Calculated properties

formula, symmetry, theory, remark, ΔEf [eV per atom]
Hf2Mo2S3Te5, Pm, DFT-LDA, doubtful: it includes the strain energy of another functional's geometry, -0.69